Te-substituted Pbca HfO2 (antipolar orthorhombic), Te/(all cations) = 12.5%, no applied stress, one SQS realization with cell contents Hf28Te4O64 / HSE06 on r2SCAN+rVV10 geometries (remark: not checked against measurements) / theoretical E_gap (counting any defect levels): 4.34 eV
antipolar orthorhombic (Pbca) Hf0.5Zr0.5O2 with Sc on 6.25% of the cation sites and compensating vacancies on 1.56% of the O sites, clamped to the polar phase's (111) plane at -3% biaxial strain, in its own lowest orientation, one quasi-random Hf15Zr15Sc2O63 cell / HSE06 on r2SCAN+rVV10 geometries (remark: not checked against measurements) / theoretical E_gap (counting any defect levels): 4.99 eV
polar o-ZrO2 co-doped on the cation sublattice with Ga (3.12%) and Nb (3.12%), zero external stress, single Zr30GaNbO64 SQS cell, concerted ferroelectric switching via tetragonal geometry / HSE06 on r2SCAN+rVV10 geometries / theoretical E_gap (at the transition state): 4.87 eV
Si-alloyed polar Pca2₁ ZrO2 with Si on 6.25% of cation sites, no applied stress, one SQS realization with cell contents Zr30Si2O64 / DFT-HSE06 (remark: not checked against measurements; the polar phase is strongly distorted) / theoretical E_gap (counting any defect levels): 5.51 eV
ilmenite-type NaTaO3, stress-free, space group R-3 / HSE06 on r2SCAN+rVV10 geometries (remark: not checked against measurements; the ilmenite-type cell's phonons weren't tested) / theoretical E_gap: 6.38 eV
wurtzite AlN with B on 12.5% of the cation sites and Y on 12.5% of the cation sites, stress-free, one quasi-random Al36B6Y6N48 cell / DFT-PBEsol (remark: the same calculation in HSE06 missed its lab check) / theoretical E_gap (counting any defect levels): 2.64 eV
wurtzite Al0.67Sc0.33N with Mg on 6.25% of the cation sites and compensating vacancies on 2.08% of the N sites, stress-free, one quasi-random Al29Sc16Mg3N47 cell, lowest unconstrained path found for polarization reversal in 48 formula units / HSE06 on r2SCAN+rVV10 geometries / theoretical E_gap (at the transition state): 1.50 eV
antipolar orthorhombic Hf0.5Zr0.5O2 (Pbca) with 12.5 cat.% La, 6.25 cat.% Ti and charge-compensating oxygen vacancies (3.12% of O sites), no applied stress, one SQS realization with cell contents Hf13Zr13La4Ti2O62 / HSE06 on r2SCAN+rVV10 geometries (remark: not checked against measurements) / theoretical E_gap (counting any defect levels): 4.81 eV
tetragonal (P42/nmc) Hf0.5Zr0.5O2 doped with 6.25 at.% Si (cation basis), polar-phase (001) in-plane lattice, ε∥ = -2%, this phase in its lowest-energy epitaxial orientation, single quasirandom Hf15Zr15Si2O64 supercell / HSE06 on r2SCAN+rVV10 geometries (remark: not checked against measurements; the tetragonal cell is distorted, and is tetragonal only on average) / theoretical E_gap (counting any defect levels): 5.75 eV
Pca2_1 ZrO2:Ta with 12.5% Ta and 3.12% charge-compensating vacancies, both on the cation sublattice, no applied stress, one SQS realization with cell contents Zr27Ta4O64 / r2SCAN+rVV10 (remark: not checked against measurements) / theoretical E_gap (counting any defect levels): 3.87 eV
Al,Sc-codoped m-HfO2 (P21/c), 6.25% Al and 6.25% Sc per cation site, compensating V_O on 3.12% of O sites, no applied stress, one SQS realization with cell contents Hf28Al2Sc2O62 / DFT (LDA) (remark: not checked against measurements) / theoretical E_gap (counting any defect levels): 3.63 eV
antipolar orthorhombic (Pbca) ZrO2 doped with 6.25 cat.% Y, charge-compensated by oxygen vacancies on 1.56% of the O sites, polar-phase (001) in-plane lattice, ε∥ = -2%, this phase in its lowest-energy epitaxial orientation, single quasirandom Zr30Y2O63 supercell / HSE06 on r2SCAN+rVV10 geometries (remark: not checked against measurements) / theoretical E_gap (counting any defect levels): 4.95 eV
barium-doped tetragonal Hf0.5Zr0.5O2 (space group P42/nmc) with Ba on 3.12% of its cation sites and compensating vacancies on 1.56% of its O sites, polar-phase (001) in-plane lattice, ε∥ = +3%, this phase in its lowest-energy epitaxial orientation, single quasirandom Zr16Hf15BaO63 supercell / r2SCAN+rVV10 (remark: not checked against measurements; the tetragonal cell is distorted, and is tetragonal only on average) / theoretical E_gap (counting any defect levels): 4.54 eV
antipolar orthorhombic (Pbca) HfO2 doped with 3.12 cat.% Mg, charge-compensated by oxygen vacancies on 1.56% of the O sites, polar-phase (111) in-plane lattice, ε∥ = -2%, this phase in its lowest-energy epitaxial orientation, single quasirandom Hf31MgO63 supercell / DFT (LDA) (remark: not checked against measurements) / theoretical E_gap (counting any defect levels): 3.87 eV
zinc blende AlN with Cr on 16.7% of the cation sites, stress-free, one quasi-random Al40Cr8N48 cell / DFT (LDA) (remark: the same calculation in HSE06 missed its lab check) / theoretical E_gap (counting any defect levels): 0.00 eV
wurtzite GaN with 8.33% B on the cation sublattice, (0001) thin film under -1% biaxial strain, one quasirandom Ga44B4N48 supercell / DFT (LDA) (remark: the same calculation in HSE06 missed its lab check) / theoretical E_gap (counting any defect levels): 2.38 eV
monoclinic (P21/c) HfO2 with La on 6.25% of the cation sites and compensating vacancies on 1.56% of the O sites, clamped to the polar phase's (001) plane at -1% biaxial strain, in its own lowest orientation, one quasi-random Hf30La2O63 cell / DFT-r2SCAN (remark: not checked against measurements) / theoretical E_gap (counting any defect levels): 4.17 eV
(010) 180° domain wall in orthorhombic Pca21 ZrO2, tetragonal mode keeps its sign, polar-layer registry shifted by half a unit cell, lattice strain of -3% in a and 0% in b, normal to the polar direction / r2SCAN+rVV10 (remark: not checked against measurements) / theoretical E_gap (of a single domain, on the supercell's k-mesh): 4.43 eV / theoretical E_gap (with the walls, on the supercell's k-mesh): 4.34 eV / valence band maximum relative to that of a single domain: 0.05 eV / CBM relative to the single-domain CBM: -0.04 eV
monolayer WSSe (S-W-Se from bottom to top) on monolayer MoSe2 with AbA CbC stacking, stacking sequence read from the bottom up, capital letters denote anions, lattice-matched by strain / rev-vdW-DF2 with spin-orbit coupling (remark: not checked against measurements) / theoretical E_gap: 1.02 eV
La-substituted polar orthorhombic Hf0.5Zr0.5O2 with La on 6.25% of cation sites and 1.56% of the O sites vacant to compensate it, (001) film with εxx = εyy = -1% in the film plane, one Hf15Zr15La2O63 SQS supercell, homogeneous reversal, former spacer layers carrying the polarization afterwards and former polar layers acting as spacers / HSE06 on r2SCAN+rVV10 geometries / theoretical E_gap (at the transition state): 5.18 eV
Lu-substituted Al0.67Sc0.33N in the zinc blende structure, with a Lu cation site fraction of 2.08%, no applied stress, one SQS realization with cell contents Al31Sc16LuN48 / HSE06 on r2SCAN+rVV10 geometries (remark: this method missed its lab check) / theoretical E_gap (counting any defect levels): 3.97 eV
α-PbO2-structured TiO2 with 4 Ge replacing Ti for every 8 formula units, stress-free P1 structure, one SQS configuration / HSE06 on r2SCAN+rVV10 geometries (remark: not checked against measurements; the α-PbO2-type cell's phonons weren't tested) / theoretical E_gap: 4.06 eV
monolayer SnSe2 on monolayer HfSe2 in antiparallel AbC AcB stacking, stacking sequence read from the bottom up, capital letters denote anions, lattice-matched by strain / DFT (LDA) (remark: not checked against measurements) / theoretical E_gap: 0.30 eV
zinc blende GaN with Sc on 37.5% of the cation sites, stress-free, one quasi-random Ga30Sc18N48 cell / DFT-r2SCAN (remark: the same calculation in HSE06 missed its lab check) / theoretical E_gap (counting any defect levels): 3.00 eV
AbC/AcB structure of antiparallel (AP) bilayer SnS2, at 2 GPa vertical pressure, sites listed from the bottom up, capitals for anions / HSE06 on r2SCAN+rVV10 geometries (remark: not checked against measurements) / theoretical E_gap: 2.33 eV
bilayer of α-In2Se3-type Ga2S3 (fourfold side up) on α-In2Se3-type Ga2S3 (fourfold side down) in AbBcA CaBbC stacking, registry given bottom first, anions in caps / HSE06 on r2SCAN+rVV10 geometries (remark: not checked against measurements) / theoretical E_gap: 2.60 eV
anatase-type TiO2 containing 1 oxygen vacancy and 2 Ti-site Er for every 8 formula units, most stable arrangement identified, P1 cell fully relaxed at 0 GPa / DD-PBE0 on r2SCAN+rVV10 geometries (remark: not checked against measurements; the anatase cell is probably only metastable; the anatase cell is partly reconstructed; 4f levels left out) / theoretical E_gap: 4.67 eV
antipolar orthorhombic (Pbca) Hf0.5Zr0.5O2 doped with 9.38 cat.% Ni, charge-compensated by oxygen vacancies on 4.69% of the O sites, no applied stress, one SQS realization with cell contents Zr15Hf14Ni3O61 / HSE06 on r2SCAN+rVV10 geometries (remark: not checked against measurements; an electronic state is unsure) / theoretical E_gap (counting any defect levels): 3.92 eV
tetragonal (P42/nmc) ZrO2 doped with 6.25 at.% Ce (cation basis), polar-phase (111) in-plane lattice, ε∥ = +2%, this phase in its lowest-energy epitaxial orientation, single quasirandom Zr30Ce2O64 supercell / HSE06 on r2SCAN+rVV10 geometries (remark: not checked against measurements) / theoretical E_gap (counting any defect levels): 4.09 eV
tetragonal (P42/nmc) Hf0.5Zr0.5O2 with Al on 6.25% of the cation sites, Si on 3.12% of the cation sites and compensating vacancies on 1.56% of the O sites, stress-free, one quasi-random Zr15Hf14Al2SiO63 cell / DFT (LDA) (remark: not checked against measurements; the tetragonal cell is distorted, and is tetragonal only on average) / theoretical E_gap (counting any defect levels): 3.91 eV
(Sc, V) co-doped rutile TiO2 with 1 Sc and 1 V on Ti sites in 8 formula units, most stable arrangement identified, P1 cell fully relaxed at 0 GPa / DD-PBE0 on r2SCAN+rVV10 geometries (remark: not checked against measurements) / theoretical E_gap: 2.96 eV
(La,Ce):ZrO2, tetragonal P42/nmc, 6.25% La plus 3.12% Ce cation-site substitution with compensating vacancies on 1.56% of O sites, no applied stress, one SQS realization with cell contents Zr29La2CeO63 / HSE06 on r2SCAN+rVV10 geometries (remark: not checked against measurements) / theoretical E_gap (counting any defect levels): 3.98 eV